| formula | symmetry | system | method | remark | electron work function [eV] | measured |
|---|---|---|---|---|---|---|
| TiPdSi2 | Pmn2_1, no. 31 | (100) surface plane, slab thickness = 7.8 Å | GGA-PBE | - | 4.5 | - |
| MnO | - | slab model of the (001) surface, slab thickness of about 11 Å | GGA-PBE | not the ground state | 3.1 | - |
| CoCu | P-6m2, no. 187 | (11-20) surface plane, slab thickness = 8.6 Å | GGA-PBEsol | - | 4.6 | - |
| Pb2CGe | R3m, no. 160 | (11-20) surface plane, slab thickness = 6.6 Å | LDA | - | 4.2 | - |
| Ni2H | R-3m, no. 166 | (11-20) surface plane, slab thickness = 6.4 Å | GGA-PBE | - | 4.5 | - |
| Li7Sn2 | Cmmm, no. 65 | (100) surface plane, slab thickness = 9.7 Å | GGA-PBE | - | 2.4 | - |
| Ru2CoAl3 | Cmmm, no. 65 | (100) surface plane, slab thickness = 6.2 Å | GGA-PBEsol | - | 4.8 | - |
| D023 ZrAl3 | I4/mmm | (100) surface, 6.0 Å film | r²SCAN | - | 4.4 | ZrAl3 (phase not stated): work function 3.31 eV (1400 K, approximate) |
| Mg3Sc | Pm-3m | (111) surface, 5.2 Å film | r²SCAN | - | 3.9 | - |
| CoAgCu3 | Imm2, no. 44 | (010) surface plane, slab thickness = 5.5 Å | GGA-PBE | - | 4.5 | - |
| Ni2GeSi | - | (100) film, about 9 Å thick, with Ti for the outermost Ge | PBE+rVV10L | - | 3.8 | - |
| ZnSb2 | Pa-3, no. 205 | (001) surface plane, slab thickness = 16.4 Å | optB88-vdW | - | 4.8 | - |